Calculated properties

| Formula | Space group | Functional | Formation energy from the elements [eV/atom] |
|---|---|---|---|
| Li3PS4 | I-42m | MS0 | -1.08 |